Computed values

DFT (LDA) predicts that TiZrTaSe6 (P3m1) has a formation energy from the elements of -1.1 eV atom⁻¹.
SevenNet-l3i5 (machine-learned potential) predicts that Sn7C7Si2 (P3m1) (remark: doubtful: it relaxed to a cell whose proportions differ from the given one's by over 8%) has a formation energy from the elements of 1.0 eV atom⁻¹.
DFT-r2SCAN predicts that CuZrMg2 (P4/mmm) has a formation energy from the elements of 0.0 eV atom⁻¹.
DFT-PBEsol gives VRh (P4/mmm) a formation energy from the elements of -0.4 eV atom⁻¹.
rVV10 gives C18H10Te4 (P-1) a formation energy from the elements of 0.1 eV atom⁻¹.
OFR2 predicts that InB4P2As3 (Imm2) has a formation energy from the elements of 0.0 eV atom⁻¹.
MS-PBEl predicts that AgRh7 (Fm-3m) has a formation energy from the elements of 0.2 eV atom⁻¹.
DFT-r2SCAN gives stannite-type SnCdCu2Te4 a formation energy from the elements of -0.3 eV atom⁻¹.
PBEsol+SOC predicts that Pd2ScSb (Fm-3m) has a formation energy from the elements of -0.8 eV atom⁻¹.
DFT-PBEsol predicts that Ba3Cu6SiGe2 (C2/m) (C2/m order with 56% unlike pairs) has a formation energy from the elements of -0.3 eV atom⁻¹.
SG4 predicts that Hg3S2Se (P-4m2) (P-4m2 ordering, 44% unlike pairs) has a formation energy from the elements of -0.1 eV atom⁻¹.
DFT (LDA) gives ZnLiPd2Pt4Mg8 (P2/m) (remark: doubtful: it includes the strain energy of another functional's geometry) a formation energy from the elements of -0.7 eV atom⁻¹.
MS2 predicts that Y2ZnIn (P4/mmm) (remark: doubtful: it includes the strain energy of another functional's geometry) has a formation energy from the elements of -0.5 eV atom⁻¹.
vdW-DF2 predicts that Ca2SrTeN4 (Pmn21) has a formation energy from the elements of -0.7 eV atom⁻¹.
DFT-PBEsol predicts that SnAg2BaSe2Te2 (Fmm2) has a formation energy from the elements of -0.6 eV atom⁻¹.
SevenNet-0 (machine-learned potential) predicts that Zn3InBiSe6 (R3) has a formation energy from the elements of -0.6 eV atom⁻¹.
DFT-HSE06 gives Be4HgSSe4 (R3m) a formation energy from the elements of -0.7 eV atom⁻¹.
DFT-r2SCAN predicts that Mg4IrPtIn2 (P-6m2) has a formation energy from the elements of -0.5 eV atom⁻¹.
DFT-HSE06 gives Ta2NbSiC4 (P3m1) a formation energy from the elements of 0.0 eV atom⁻¹.
TM gives ordered BaS0.25Se0.75 (Cmmm) a formation energy from the elements of -2.2 eV atom⁻¹.
vdW-DF3-opt2 gives SnCd2SiAs4 (Aem2) (remark: doubtful: it includes the strain energy of another functional's geometry) a formation energy from the elements of -0.1 eV atom⁻¹.
DFT-r2SCAN gives sillenite TiBi12O20 a formation energy from the elements of -1.5 eV atom⁻¹.
DFT-HSE06 predicts that Li6PO5Cl (F-43m) has a formation energy from the elements of -2.3 eV atom⁻¹.
DFT-PBEsol gives Sc5RhPd4 (P4/mmm) a formation energy from the elements of -0.9 eV atom⁻¹.